Computed values

DFT-HSE06 predicts that an O vacancy with added Cl near the interface of nitrided SiO2 on the polar faces of 4H-SiC (0.9 Å into the amorphous SiO2 from interface 1, the Si face, (0001), of 4H-SiC against nitrided SiO2) (remark: one site in one model; shallow levels aren't counted) has a stable charge with the Fermi level at the VBM of 4H-SiC of 1 e and a stable charge with the Fermi level at the CBM of 4H-SiC of -1 e.